Computed values

PtSnHfSe₃S₃ in P1, no. 1; HSE06 (remark: doubtful: it includes the strain energy of another functional's geometry); mixing enthalpy with respect to P312 HfSnPtS₆ and P312 HfSnPtSe₆ -0.491 meV/atom
HfSnPtSe5S in P1; vdW-DF-cx (remark: doubtful: it includes the strain energy of another functional's geometry); mixing enthalpy with respect to P312 HfSnPtS₆ and P312 HfSnPtSe₆ -8.145 meV/atom